BaSrTe4 (P4/nbm) by hybrid DFT (HSE06) => computed least direct gap 1.70 eV, computed band gap with spin-orbit coupling 0.94 eV, computed least direct gap with spin-orbit coupling 1.64 eV
cesium thallium plutonium oxide (Cs<sub>3</sub>Tl<sub>2</sub>PuO<sub>6</sub>) (C2/m) by hybrid DFT (HSE06) => computed least direct gap 2.97 eV